First-principles data

Li2ScO2F [P-3m1, No. 164] by DFT-PBEsol → energy of formation -3.02 eV per atom
Sn2PtS4Se2 [P3m1, No. 156] by r2SCAN+D3(BJ) → volume 22.5 Å³ per atom
MgRuGa [Cmcm] by DFT-r2SCAN → electron-phonon coupling constant λ 0.334, electrons' mean free path at 300 K 7.770 nm
Cd3PCl3 [Pm, No. 6] by BEEF-vdW → mean electron mass 0.23 electron masses
BaLaAgS2Se [Cmcm, No. 63] by DFT-PBEsol → hole mass (harmonic mean over directions) 0.553 m_e
4H-germanium [P63/mmc, No. 194], ε_[11-20] = -2.4%, uniaxial by r2SCAN0 → calculated band gap 1.32 eV
AuAg2Zn [C2/m, No. 12] by DFT-r2SCAN → lattice constant a 5.613 Å, lattice constant b 5.616 Å, lattice constant c 4.189 Å, density 12.02 g/cm³, mean distance to the nearest neighbour 2.806 Å, mean distance from Au to its 12 nearest neighbours 2.860 Å
ZnBi2ZrO6 [R3, No. 146] by GW (G0W0@PBEsol) → calculated smallest direct gap 4.208 eV